Formula; System; Method; Remark; Mean density of states in a window of roughly ±0.4 eV centred on EF [states/eV per atom]
cubic trivanadium silicide; As_{Si}, doped with 25% arsenic; PW91; doubtful; 1.060